When Tb₂Tc₃Ga (R3̄m, no. 166) is calculated with DFT (r2SCAN), the cell volume per atom is 18.3 Å^3/atom.
When PtSnI₆ (R3̄, no. 148) is calculated with r2SCAN+rVV10, the modulus of elasticity in shear is 12 GPa and the elastic modulus is 31 GPa.
When the (112̄) AlZrF₇ surface (P2₁/c, no. 14) (alternative slab cut) is calculated with DFT (r2SCAN), the surface energy γ is 0.71 J/m2.
We ran r2SCAN+rVV10 on ordered Ge₀.₀₆₂₅Si₀.₉₃₇₅C (Pmm2, no. 25) and found that its modulus of elasticity in shear is 200 GPa and its elastic modulus is 464 GPa.
We ran DFT (r2SCAN) on the (110) La₃GaN surface (Pm3̄m, no. 221) and found that its electron work function is 2.24 eV.
When the (001) surface plane of copper selenate (CuSeO₄) (P1̄, no. 2) is calculated with r2SCAN+U+rVV10, the ionization energy is 8.03 eV.
When Ca₃YRu₄Ge₂Si₂ (P4mm, no. 99) is calculated with DFT (r2SCAN), the heat of formation is -0.69 eV atom⁻¹.
When the (111) Li₄SrO surface (P4/nmm, no. 129) is calculated with DFT (r2SCAN), the surface energy γ is 0.52 J/m2.